First-principles data

* Sn at the (101̄3)[12̄10] symmetric tilt grain boundary in hcp Ru, solute coverage of 1.5 nm⁻²: GGA-PBEsol (remark: the same calculation in r2SCAN missed its lab check) min. E_seg, E(most stable segregation site) − E(most stable site in bulk Ru) -0.85 eV